First-principles data

* GaN(0001) covered with ¾ Cl per top-layer Ga, one impact of a neutral 5 eV H atom, incident along the normal, aimed at a point 0.1 Å from the highest Ga atom, on a line that passes 1.78 Å from Cl 1.8 Å above the top and 1.85 Å from Cl 1.8 Å above the top, slab at 0 K: r2SCAN molecular dynamics (remark: one trajectory, not a mean) max. recoil energy (target Cl atoms) 0.04 eV